Simulation summary

Pd7 W1 (space group Fm-3m, cubic); EAM (force field); Hill shear modulus 39.80 GPa; Young's modulus (Voigt–Reuss–Hill average) 110.7 GPa; c<sub>11</sub> 192.8 GPa; c<sub>12</sub> 154.8 GPa; c<sub>44</sub> 64.94 GPa; Poisson's ratio from the Hill-averaged bulk and shear moduli 0.390
Al4 Cu1 Ge2 Lu1 (space group R-3m, rhombohedral); DFT-PBEsol; calculated E<sub>gap</sub> 0.00 eV
O1 Sc1 Se1 (space group P-1, triclinic); DFT-r2SCAN (remark: doubtful: the k-mesh, or the interpolation on it, may be too coarse); Hill shear modulus 33.51 GPa; Young's modulus (Voigt–Reuss–Hill average) 77.20 GPa
TaMo2S2Se4 (space group P3m1); rev-vdW-DF2; DOS within ~0.2 eV of E<sub>F</sub> 0.315 states/eV per atom
high-pressure clinoenstatite (MgSiO<sub>3</sub>), [001]–[010] shear strain: +5.4%; DFT-HSE06; calculated E<sub>gap</sub> 6.63 eV; vs observed: unstrained MgSiO3 (enstatite, Pbca): band gap 8.8 eV (300 K, normal-incidence specular reflectance)
Au1 Sb1 Sn1 (space group R-3m, rhombohedral); AM05; R(589 nm) 74.00 %; real part of the complex refractive index at 589 nm 2.024; imaginary part of the refractive index at 589 nm 4.690; real part of the complex refractive index at 193 nm 0.756; imaginary part of the refractive index at 193 nm 2.006
Ba1 F1 Sb1 Te2 (space group P2<sub>1</sub>/c, monoclinic); r2SCAN+D3(BJ)-ATM; average volume per atom 32.0 Å³ per atom
Fe1 Mn3 Pt4 (space group P4/mmm, tetragonal); DFT-HSE06 (remark: not the ground state; doubtful: the cell isn't fully relaxed); DOS within ~0.2 eV of E<sub>F</sub> 0.194 states/eV per atom; spin polarization near E<sub>F</sub> -8.19 %; largest local spin magnetic moment μ<sub>spin</sub> 4.388 μ_B
Ag4 Ca2 In3 Mg1 (space group P-4m2, tetragonal); HSEsol; average volume per atom 23.2 Å³ per atom
ordered In<sub>0.75</sub>Al<sub>0.25</sub>As (space group R-3m, rhombohedral); DFT-HSE06; calculated E<sub>gap</sub> 0.00 eV
C<sub>4</sub>H<sub>9</sub>N<sub>5</sub> (space group C2/c, monoclinic), (001) in-plane biaxial strain of -1.5%; r2SCAN+D3(BJ); conduction-band effective mass 3.90 m₀
Cu2 Se2 Sn1 Te2 Zn1 (space group C2, monoclinic), +2.25% uniaxial deformation along [001], cell otherwise fixed; DFT (LDA); DOS within ~0.2 eV of E<sub>F</sub> 0.119 states/eV per atom
Br3 In2 Na1 (space group Immm, orthorhombic); DFT-r2SCAN; average volume per atom 32.9 Å³ per atom
Cl1 Se1 Y1 (space group Pmmn, orthorhombic), cell parameters taken from YSCl; MN15; calculated E<sub>g</sub>^dir 4.391 eV
Pt2 Se6 Ti1 (space group C2/m, monoclinic); rev-vdW-DF2; average volume per atom 22.5 Å³ per atom
As2 Ba1 Ge1 O8 (space group C2/m, monoclinic), (001) in-plane biaxial strain of +0.8%; DFT-HSE06; calculated E<sub>g</sub>^dir 5.008 eV; median photon energy of the optical transitions 12.18 eV